* trigonal Nb2CN (No. 156), +3% (0001) biaxial strain: PBEsol strain normal to the (0001) plane -4.843 %
* TaNbC2 (R-3m), +0.75% biaxial strain in the (0001) plane: LDA strain normal to the (0001) plane -0.568 %